Computed values

Q: What does HSE06 ΔSCF on r2SCAN geometries give for Na on Cu's site in Cu2O in Pn-3m (charge 0, atom: Cu with 2 O at 1.83 to 1.84 Å, 3.1 Å from the defect) (remark: such values missed their lab check, which had only other elements)?
A: The Cu 2p binding energy shift with respect to the pristine bulk is 0.18 eV.

Task: estimate the HSE06 ΔSCF on r2SCAN geometries result for a copper interstitial defect (Cu_i) in monoclinic hafnium oxide in P2_1/c, monoclinic (charge +1, atom: Cu with 4 O at 1.91 to 2.44 Å and 4 Hf at 2.57 to 2.84 Å, part of the defect) (remark: such values missed their lab check, which had only other elements).
Answer: Cu 2p core-level shift with respect to Cu_Hf in the -3 charge state 3.31 eV